Calculated properties

a free-standing (011) slab of polar orthorhombic (Pca21) HfO2 with 8 cation layers (polar axis c, 1×2 cell, with 1 × (OH⁻ added on the positive face and H⁺ added on the negative face) per 74 Å² cell) was studied in PBEsol on r²SCAN+rVV10 geometries (remark: not checked against measurements; sensitive to the arrangement of H), where its vacuum level difference between the polar faces (positive minus negative) equals -0.36 eV.